Computed values

Compound & Symmetry & Method & Result \\
\hline
CsCo2PaO6 & Cmcm & r²SCAN+U & electron mass parallel to the b-axis 9.1 m₀; effective electron mass in the a direction 17 m₀; electron m* (∥ c) 35 m₀ \\
orthorhombic magnesium zirconate & Pnma, #62 & r²SCAN & electron mass parallel to the b-axis 1.1 m₀; effective electron mass in the a direction 1.5 m₀; electron m* (∥ c) 1.6 m₀ \\
monoclinic Li$_{4}$NiWO$_{6}$ & C2, #5 & r²SCAN+U & electron effective mass at 2° from the normal to the bc plane 2.1 m₀; electron mass parallel to the b-axis 2.7 m₀; effective mass m$_{n}$* for electrons 2° away from the c axis 3.4 m₀ \\
monoclinic Cs$_{3}$CeSb$_{2}$Te$_{6}$ & C2/m, #12 & r²SCAN+rVV10 & m$_{e}$* (2° from [100]) 2.7 m₀; electron mass parallel to the b-axis 2.9 m₀; electron effective mass at 2° from the normal to the ab plane 34 m₀ \\
trigonal TlGdW$_{2}$O$_{8}$ & P-3m1, #164 & r²SCAN & ab-plane effective electron mass 0.98 m₀; electron m* (∥ c) 29 m₀ \\
C5H7I3N2 & P-1 & r²SCAN+rVV10 & effective mass m$_{n}$* for electrons 2° away from the c axis 0.37 m₀; m$_{e}$* (18° from [100]) 29 m₀ \\
orthorhombic K$_{2}$PdBrF$_{3}$ & Amm2, #38 & r²SCAN & electron m* (∥ c) 0.65 m₀; electron mass parallel to the b-axis 2.0 m₀; effective electron mass in the a direction 12 m₀ \\
LiIn2AsO6 & R3 & r²SCAN & ab-plane effective electron mass 0.29 m₀; electron m* (∥ c) 0.30 m₀ \\
rhombohedral KRaYB$_{6}$O$_{12}$ & R3, #146 & r²SCAN & ab-plane effective electron mass 0.63 m₀; electron m* (∥ c) 0.41 m₀ \\
trigonal NaZnVF$_{6}$ & P-31c, #163 & r²SCAN+U & ab-plane effective electron mass 11 m₀ \\
monoclinic BiInTeS$_{2}$ & P2$_{1}$/m, #11 & r²SCAN+rVV10 & electron effective mass at 4° from [10−1] 0.20 m₀; electron mass parallel to the b-axis 0.48 m₀; electron effective mass at 5° from [101] 0.80 m₀ \\
trigonal PbInCrCl$_{6}$ & P312, #149 & r²SCAN+U+rVV10 & ab-plane effective electron mass 3.4 m₀; electron m* (∥ c) 3.2 m₀ \\
monoclinic MgCoGe$_{2}$O$_{6}$ & P2$_{1}$/c, #14 & r²SCAN+U & effective mass m$_{n}$* for electrons 5° away from the c axis 0.36 m₀; electron effective mass at 5° from the normal to the bc plane 0.39 m₀; electron mass parallel to the b-axis 0.40 m₀ \\
Na2HgPdF6 & P1 & r²SCAN & m$_{e}$* at 15° from b 0.88 m₀; electron effective mass at 28° from [10−1] 1.8 m₀; electron effective mass at 11° from [1−11] 3.2 m₀ \\
monoclinic Na$_{3}$HoTm$_{2}$S$_{6}$ & C2/m, #12 & r²SCAN & effective electron mass in the a direction 0.48 m₀; electron mass parallel to the b-axis 0.48 m₀; effective electron mass along c* 0.73 m₀ \\
rhombohedral EuHf(BO$_{3}$)$_{2}$ & R-3, #148 & r²SCAN & ab-plane effective electron mass 1.3 m₀; electron m* (∥ c) 1.4 m₀ \\